Computed values

Task: estimate the r²SCAN+rVV10 result for the trigonal Ta2N (10-10)/cubic HfN (100) interface.
Answer: work of separation 3.09 J/m², shortest distance across 2.20 Å and contact potential 2.06 eV

Task: estimate the r²SCAN+rVV10 result for the interface between Pt (111) and scheelite-type HfGeO4 (112) (remark: this method failed a lab check: a work of adhesion's change between two substrates).
Answer: work of separation 1.50 J/m², work of adhesion (at most twice the metal's surface energy) 1.50 J/m² and contact angle 107 degrees

Task: estimate the r²SCAN+rVV10 result for F-43m CdS(110) on P-4m2 AlGaAs2(112) [zincblende (110)], fit 2.
Answer: work of separation 1.56 J/m², shortest distance across 2.29 Å and interface dipole -0.05 eV

Q: What does r²SCAN+rVV10 give for the cubic TiW (100) [bcc (100)]/tetragonal HgCdTe2 (001) [zincblende (100)] interface (remark: this method failed a lab check: work of separation)?
A: The work of separation is 2.44 J/m².